{"compound": "Y3Ir2In3", "space_group": "P-62m", "method": "r2SCAN", "calculated E_gap with SO coupling [eV]": 0.00}
{"compound": "HgZrS2", "space_group": "#10", "method": "HSE06", "calculated E_gap with SO coupling [eV]": 0.00}
{"compound": "Ca2PtGe", "space_group": "Amm2", "method": "r2SCAN", "calculated E_gap with SO coupling [eV]": 0.00}
{"compound": "SbAs3", "space_group": "#25", "method": "r2SCAN", "calculated E_gap with SO coupling [eV]": 0.00}
{"compound": "Pd4PtBi", "space_group": "#12", "method": "r2SCAN", "calculated E_gap with SO coupling [eV]": 0.00}
{"compound": "InAlBi2", "space_group": "#122", "method": "HSE06", "calculated E_gap with SO coupling [eV]": 0.00}
{"compound": "Au2TeSe", "space_group": "#8", "method": "HSE06", "calculated E_gap with SO coupling [eV]": 0.00}
{"compound": "IrPdSb4", "space_group": "#14", "method": "HSE06", "calculated E_gap with SO coupling [eV]": 0.00}
{"compound": "YPtZn", "space_group": "Pnma", "method": "r2SCAN", "calculated E_gap with SO coupling [eV]": 0.00}
{"compound": "Mg3IrAl3Si2", "space_group": "#189", "method": "r2SCAN", "calculated E_gap with SO coupling [eV]": 0.00}
{"compound": "Hf4InC2Te", "space_group": "#187", "method": "r2SCAN", "calculated E_gap with SO coupling [eV]": 0.00}
{"compound": "BiMnRuO6", "space_group": "#102", "method": "r²SCAN+U", "calculated E_gap with SO coupling [eV]": 0.00}
{"compound": "AgPdTe3", "space_group": "#2", "method": "HSE06", "calculated E_gap with SO coupling [eV]": 0.00}
{"compound": "LaSn3Se6", "space_group": "#11", "method": "HSE06", "calculated E_gap with SO coupling [eV]": 0.00}
{"compound": "Zr5AgSn3", "space_group": "P63/mcm", "method": "r2SCAN", "calculated E_gap with SO coupling [eV]": 0.00}
{"compound": "Ni3RhPt12", "space_group": "P4/mmm", "method": "r2SCAN", "calculated E_gap with SO coupling [eV]": 0.00}
{"compound": "Y12Co6Au", "space_group": "Im-3", "method": "r2SCAN", "calculated E_gap with SO coupling [eV]": 0.00}
{"compound": "Zr6WTe2", "space_group": "#189", "method": "r2SCAN", "calculated E_gap with SO coupling [eV]": 0.00}
{"compound": "Ca2Ni3PtP4", "space_group": "#115", "method": "HSE06", "calculated E_gap with SO coupling [eV]": 0.00}
{"compound": "ScPt3Ge2", "space_group": "#12", "method": "r2SCAN", "calculated E_gap with SO coupling [eV]": 0.00}
{"compound": "W3Rh2Ir3", "space_group": "#71", "method": "r2SCAN", "calculated E_gap with SO coupling [eV]": 0.00}
{"compound": "Sc5Pt2Au", "space_group": "#55", "method": "r2SCAN", "calculated E_gap with SO coupling [eV]": 0.00}
{"compound": "V2Pt", "space_group": "#69", "method": "r2SCAN", "calculated E_gap with SO coupling [eV]": 0.00}
{"compound": "Sc2HfAs3", "space_group": "#139", "method": "r2SCAN", "calculated E_gap with SO coupling [eV]": 0.00}
{"compound": "Cr2Ir3B5", "space_group": "#44", "method": "r2SCAN", "calculated E_gap with SO coupling [eV]": 0.00}
{"compound": "Ag2HfIn", "space_group": "Fm-3m", "method": "r2SCAN", "calculated E_gap with SO coupling [eV]": 0.00}
{"compound": "Mg2TaPt3", "space_group": "P4/mmm", "method": "r2SCAN", "calculated E_gap with SO coupling [eV]": 0.00}
{"compound": "CaAu2Ge", "space_group": "Cmcm", "method": "r2SCAN", "calculated E_gap with SO coupling [eV]": 0.00}
{"compound": "Sr2Au5Ge", "space_group": "I4mm", "method": "r2SCAN", "calculated E_gap with SO coupling [eV]": 0.00}
{"compound": "KAg4Hg3F12", "space_group": "#204", "method": "r2SCAN", "calculated E_gap with SO coupling [eV]": 0.00}
{"compound": "Sr2Cu3GaSn4", "space_group": "#115", "method": "r2SCAN", "calculated E_gap with SO coupling [eV]": 0.00}
{"compound": "Hf4CuZn", "space_group": "#123", "method": "r2SCAN", "calculated E_gap with SO coupling [eV]": 0.00}